Bi3SbIn4O12 in Pm
functional: HSE06 hybrid DFT
ΔE$_{f}$: -1.31 eV per atom

In1 Ni9 Sb2 in P$\bar{3}$m1
functional: DFT (PBEsol)
atomic volume: 12.4 Å^3/atom

Ge1 N8 Sn3 Zn4 in P1
functional: HSE06 hybrid DFT
atomic volume: 12.9 Å^3/atom

Cd3 Se2 Sn3 Te4 in C2/m, on the lattice of Pb3Sn3Se2Te4
functional: DFT (PBEsol)
remark: without LO-TO splitting
ω$_{max}$(Γ): 127 cm-1

Cd2 Mg1 Se2 Te1 in Imm2
functional: r2SCAN meta-GGA
direction-averaged optical dielectric constant: 5.896
direction-averaged n(0): 2.428

Co1 Ge3 Y2 in Cm
functional: r2SCAN+rVV10
ΔE$_{f}$: -0.66 eV per atom

Ag1 Au1 Rb2 S2 in P$\bar{6}$m2
functional: r2SCAN+D3(BJ)
atomic volume: 26.2 Å^3/atom

B3 Ga1 Lu1 Y3 in Cm
functional: r2SCAN meta-GGA
atomic volume: 18.4 Å^3/atom

Cd1 Mg1 S2 in Pmn2$_{1}$, -2.4% uniaxial strain along [001]
functional: r2SCAN meta-GGA
lowest ω$_{opt}$(Γ) (< 0 if imaginary): 51.98 cm-1
direction-averaged optical dielectric constant: 4.519
direction-averaged n(0): 2.126

Ag1 Ga1 Pd2 in P4/mmm
functional: SCAN+rVV10
DOS within ~0.2 eV of E$_{F}$: 0.276 states/eV per atom
average Fermi velocity: 9.113 10⁵ m/s

MgFe2O3 in Immm
functional: HSE06 hybrid DFT
magnetization M: 1.33 μB per atom

Ca2Cu2SiGe in P-6m2
functional: r2SCAN meta-GGA
bulk elastic modulus: 64 GPa

Ga2 O6 Sr3 in I4/mmm
functional: DFT (PBEsol)
static ε$_{r}$: 17.1

FeSi2 in P4/mmm
functional: DFT-LDA
lowest ω$_{opt}$(Γ) (< 0 if imaginary): 233.6 cm-1

NiAs-type MgSe in P6$_{3}$/mmc
functional: DFT (PBEsol)
remark: without LO-TO splitting
ω$_{max}$(Γ): 368 cm-1

SrZn in Cmcm
functional: r2SCAN+D3(BJ)
DOS within ~0.2 eV of E$_{F}$: 0.880 states/eV per atom
average Fermi velocity: 3.938 10⁵ m/s

Al6 Ba2 Cu1 Pd1 in R$\bar{3}$m
functional: DFT (PBEsol)
ΔE$_{f}$: -0.35 eV per atom

CdZnGe2Sb4 in I-4
functional: SevenNet-l3i5 (machine-learned potential)
ΔE$_{f}$: 0.01 eV per atom

As3 Ga4 N1 in Pmm2
functional: HSE06 hybrid DFT
atomic volume: 19.5 Å^3/atom

Cd5Se2Te3 in R3m
functional: Stillinger-Weber (force field)
atomic volume: 31.4 Å^3/atom

B1 CdSe, +2.4% biaxial strain in the (110) plane
functional: vdW-DF-cx
lowest ω$_{opt}$(Γ) (< 0 if imaginary): 65.29 cm-1

Cd4 Mg1 S2 Se3 in R3m, -1.5% uniaxial strain along [0001]
functional: r2SCAN+rVV10
atomic volume: 26.4 Å^3/atom

KLiZnTe2 in I-4m2
functional: HSE06 hybrid DFT
computed energy band gap: 2.36 eV

As1 B1 In1 P1 in Pmm2
functional: PET-OMat-S (machine-learned potential)
atomic volume: 19.3 Å^3/atom